trigonal PS2 in P-3m1, trigonal, in the unit cell of AsS2 by rev-vdW-DF2 → Debye temperature derived from elastic moduli 297.0 K
cubic VCu3 intermetallic in Pm-3m, cubic by GGA-PBEsol → Debye temperature derived from elastic moduli 363.1 K
Rh5CuAl6 in Cmmm by r²SCAN → Debye temperature derived from elastic moduli 442.1 K
orthorhombic Pd6Cu2Zn intermetallic in Fmmm, orthorhombic by GGA-PBEsol → Debye temperature derived from elastic moduli 323.2 K